First-principles data

* Y5Pd2Bi (I4/mcm): PBE theoretical band-gap energy 0.00 eV
* Hf2W (Fmmm): SCAN (remark: doubtful: it includes the strain energy of another functional's geometry) formation energy per atom 0.19 eV per atom
* ordered W0.75Mo0.25Se2 (Pmm2), (010) biaxial strain, ε = +1.5%: GFN1-xTB (tight binding) theoretical direct gap Eg,dir 1.420 eV
* arsenopyrite-type RuSbS, under uniaxial strain of -0.75% in the [010] direction: GLLB-SC theoretical direct gap Eg,dir 1.563 eV